Computed values

We ran RPBE//rev-vdW-DF2 on the reaction Ru(C6H6)* → Ru(cyclo[CCHCHCHCHCH])* + H* on Ru(0001) (remark: this method puts whole depositions too far uphill) and found that its energy change of the surface reaction, each species adsorbed on its own is 0.59 eV.